Calculated properties

the H-transfer step from adsorbed CH3CH2CH2CH2 to the Mo(110) surface, CH3CH2CH2CH2* → CH3CH2CH2CH* + H* was studied in optB88-vdW//rev-vdW-DF2 (remark: not checked against measurements), where its reaction energy (each species adsorbed separately) equals -0.37 eV.
Within rev-vdW-DF2, scission of surface-bound CH2CCCHCHCHCO into surface-bound CH2CCCHCHCH and CO on Rh(211) (remark: not checked against measurements) is found to have a reaction energy (each species adsorbed separately) of -0.74 eV.
Within optB88-vdW//r2SCAN+rVV10, the reaction MoO2Cl2 → MoO2Cl2* (between the inhibitors) at a full inhibitor layer of ethanol (bound by EtOH → C2H5O* + ½ H2; 5.7 per nm²), less one molecule per cell, on Ru(0001) (clean surface) (1.57 nm² cell) (remark: not checked against measurements; the inhibitors move aside, over an unknown barrier) is found to have a reaction energy (from the separated reactants to the adsorbed products) of -2.12 eV.
AlH* → Al* + H* on W(110) was studied in optB88-vdW//rev-vdW-DF2 (remark: this method puts whole depositions too far uphill), where its reaction energy (each species adsorbed separately) equals -0.32 eV.
the reaction IrF* → Ir* + F* on Al/Ir-terminated IrAl(110) was studied in RPBE//rev-vdW-DF2 (remark: this method puts whole depositions too far uphill), where its reaction energy (each species adsorbed separately) equals 0.25 eV.
The reaction O-H* + O-TiCl3* → (O)2TiCl2* + HCl (later ligand exchange; following O-H* + TiCl4 → O-TiCl3* + HCl; the grafted Ti is bonded to one O and two OH of the surface) on hydroxylated α-Al2O3(0001) surface (15.3 bridging OH nm⁻²) (1.37 nm² cell) was studied in ωB97M-V//r2SCAN+rVV10 (remark: not checked against measurements), where its reaction energy (to the separated products) equals 1.29 eV, its reaction energy (to the adsorbed products, before desorption) equals 0.83 eV and its desorption energy of the gaseous product equals 0.46 eV.
Within optB88-vdW//rev-vdW-DF2, the reaction SiClF* → SiCl* + F* on Si-terminated IrSi(011) (axes b < a < c) (remark: not checked against measurements) is found to have a reaction energy (each species adsorbed separately) of 0.10 eV.
The reaction [C4H10O3P]* + Ru(tmm)(CO)3 → [C4H10O3P]Ru(tmm)(CO)2* + CO (Ru(tmm)(CO)3 = tricarbonyl(trimethylenemethane)ruthenium) at a full inhibitor layer of butylphosphonic acid (bound by BuPO3H2 + OH* → PC4H10O3* + H2O; 3.4 per nm²), less one molecule per cell, on amorphous SiO2 with 4.1×10¹⁴ OH/cm² (1.45 nm² cell) was studied in optB88-vdW//r2SCAN+rVV10 (remark: not checked against measurements; one patch of a glass that a learned potential made; the slab has a lower form), where its reaction energy (from the separated reactants to the adsorbed products) equals 0.25 eV and its reaction energy (from the separated reactants to the separated products) equals 0.55 eV.